{"compound": "amorphous SiO2 with 4.1 F per nm²", "system": "etch step (*O)SiF3 + HCl(g) → *OH + SiClF3(g) (HCl breaking the last Si-O back bond; once the site has reacted with 2 HF), at the Si that starts bonded to F at 1.56, F at 1.57, F at 1.57 and O at 1.60 Å, whose 1.60 Å bond breaks, 1.45 nm² cell", "method": "rev-vdW-DF2//r2SCAN+rVV10", "remark": "not checked against measurements; one patch of a glass that a learned potential made; one site of one small amorphous model; the surface is metastable, as it has a lower form", "initial-state adsorption energy E_ad (negative for binding) [eV]": -0.21, "energy of reaction for infinitely separated reactants and products [eV]": 0.39, "energy of the adsorbed products relative to the separated reactants [eV]": 0.13, "desorption energy of the gas-phase product [eV]": 0.27}
{"compound": "Si(111), with one OH on each top Si atom", "system": "reaction O-H* + AlMe3 → O-AlMe2* + CH4 (first ligand exchange), 1.15 nm² cell", "method": "HSE06-D3(BJ)//r2SCAN+rVV10", "remark": "not checked against measurements", "reactant E_ad (negative for exothermic adsorption) [eV]": -1.14, "energy of reaction ΔE_r (reactants and products both separated) [eV]": -2.33, "ΔE_rxn (separated reactants → separated products, best site found) [eV]": -2.39, "ΔE (separated reactants → adsorbed products, before desorption) [eV]": -2.16}